Relaxed structures from a DFT study of B on Si's site next to interstitial K in SiO2 (P3221)

They can include metastable forms, forms that only their symmetry keeps from distorting, and reference structures, such as a clean host or a free molecule. Many lattices were held, and may come from another functional. Learned potentials proposed many of the starting structures, and made any amorphous part.

A supercell with the defect (1 B, 1 K, 96 O and 47 Si atoms, charge +1, net moment 1 μB), relaxed in HSE06:
145
Lattice="-12.2981 4.2602 0 -2.4596 -12.7805 0 7.3788 4.2602 10.8321" pbc="T T T"
Si -6.097 -10.534 0.013
Si -3.656 -6.185 0.031
Si -1.17 -2.008 0.044
Si -8.542 2.188 0.024
Si -13.431 -6.23 0.162
O -4.624 -10.322 0.632
O -4.548 -1.838 0.579
O -9.459 -1.728 0.63
O -7.184 -5.984 0.662
O -7.093 2.44 0.674
O -12.014 2.534 0.681
O -12.004 -2.602 0.77
O -11.995 -5.978 0.888
O -9.56 -6.969 0.985
O -4.769 -6.766 1.031
O -2.391 -5.768 0.967
O -7.001 -2.462 1.147
O -2.13 -2.547 1.224
O -9.571 1.701 1.168
O -4.611 1.765 1.2
O -2.168 -10.813 1.357
Si -10.864 -6.665 1.839
Si -6.161 -6.524 1.778
Si -3.611 -2.303 1.806
Si -8.45 -2.232 1.786
Si -11.019 1.969 1.82
Si -6.075 1.975 1.831
Si -3.698 -10.753 1.874
B -2.019 -6.205 2.188
O -6.642 -7.914 2.427
O 0.705 -3.676 2.419
O -8.954 -3.641 2.386
O -11.441 -8.011 2.476
O -4.156 -3.662 2.482
O -6.549 0.578 2.472
O -1.663 0.606 2.49
K -0.207 -8.347 2.644
O -2.489 -7.413 2.665
O -1.077 -5.565 2.928
O -3.578 -1.153 2.932
O -3.822 -9.636 3.043
O -10.541 -5.582 3.016
O -6.029 -5.428 2.953
O 1.398 -1.197 3.006
O -8.44 -1.148 2.976
O -6.033 3.1 2.989
Si -7.514 -8.568 3.617
Si -0.175 -4.383 3.565
Si -9.684 -4.339 3.628
Si -5.097 -4.304 3.626
Si -2.603 -0.076 3.62
Si -7.493 -0.016 3.633
Si -9.959 4.205 3.636
Si -3.025 -8.466 3.787
O 1.438 1.166 4.193
O -8.407 -7.433 4.328
O -10.711 -3.279 4.304
O -1.12 -3.318 4.309
O -6.038 -3.187 4.3
O -3.518 1.041 4.321
O -8.398 1.15 4.268
O -1.755 -9.14 4.581
O 0.836 -5.057 4.627
O -4.144 -4.975 4.746
O -1.665 -0.781 4.726
O -4.087 3.565 4.724
O -3.935 -7.615 4.778
O -8.713 -4.865 4.765
O -6.588 -0.664 4.794
O -9.046 3.629 4.827
Si 1.302 2.306 5.326
Si 1.384 -6.35 5.405
Si -1.174 -2.146 5.421
Si -6.081 -2.045 5.441
Si -8.485 2.249 5.446
Si -3.585 2.21 5.423
Si -8.414 -6.29 5.458
Si -3.687 -6.248 5.613
O -2.13 -6.073 5.99
O 0.291 -1.896 6.04
O -4.606 -1.824 6.035
O 2.754 2.612 5.964
O -6.97 -6.068 6.116
O -9.528 -1.746 6.141
O -7.049 2.508 6.126
O -2.133 2.468 6.069
O 0.306 -6.856 6.491
O 0.338 1.811 6.505
O -7.08 6.12 6.545
O -2.185 -2.599 6.6
O -7.066 -2.496 6.636
O 2.799 -2.54 6.577
O -4.583 1.767 6.602
O -4.525 -6.445 6.964
Si 3.738 2.08 7.149
Si -1.128 -6.559 7.166
Si -3.636 -2.289 7.231
Si 1.336 -2.31 7.196
Si -1.101 1.976 7.201
Si -8.506 -2.226 7.305
Si -6.024 2.004 7.267
Si -6.072 -6.425 7.396
O -1.693 -7.914 7.823
O -1.532 0.542 7.803
O 3.196 0.693 7.767
O 0.9 -3.707 7.864
O -6.505 0.612 7.912
O -4.104 4.921 7.915
O 3.267 -7.861 7.953
O -4.232 -3.59 7.967
O -1.023 -5.427 8.307
O -3.54 -1.096 8.315
O 1.385 -1.141 8.31
O 3.806 3.173 8.329
O -5.928 3.11 8.443
O -1.037 3.061 8.394
O 3.912 -5.363 8.464
O -6.186 -5.305 8.549
Si -2.539 -0.009 8.932
Si 2.309 0.019 8.939
Si -0.1 -4.294 8.979
Si -0.114 4.232 9.017
Si 2.285 -8.517 9.052
Si -5.114 -4.254 9.144
Si -7.415 0.018 9.099
Si -5.038 4.294 9.063
O -1.024 -3.096 9.531
O -3.385 1.254 9.491
O 1.356 1.124 9.623
O 1.328 -7.387 9.683
O -1.072 5.323 9.704
O -6.003 5.394 9.714
O 4.038 -3.061 9.776
O -5.981 -3.147 9.923
O 3.265 -0.595 10.087
O 0.872 3.638 10.145
O -4.12 -4.953 10.197
O 0.753 -4.894 10.207
O -1.746 -0.653 10.175
O 5.628 3.605 10.229
O -4.007 3.759 10.192
O -6.467 -0.607 10.254
Si -1.177 -2.048 10.74
Si -3.45 2.344 10.663
Si 1.364 2.246 10.783
